## Sc₄C₃ in I4̄3d, C self-interstitial (Cᵢ)
r2SCAN results
remark: may include the filling of a band
C–host binding energy for a single guest atom: -1.19 eV

## Co₃Ir₇ in C2/m
r2SCAN results
theoretical density: 18.92 g/cm3
decomposition energy ΔEd (compound minus competing phases): 41 meV/atom
atomization energy per atom: 6.36 eV/atom
DOS at EF: 1.01 per eV per atom

## Cu₄GeP₈ in I4₁/a
the study of doping limits (r2SCAN+rVV10, against HSE06's band edges) results
n-type Fermi-level pinning position below the conduction band edge: 0.54 eV
p-type doping limit relative to the valence band maximum: 0.22 eV
doping limit (lesser of n-type and p-type): 0.22 eV

## (001)-oriented Pt₆Si₅ surface in P2₁/m
RPBE results
vacuum work function: 4.90 eV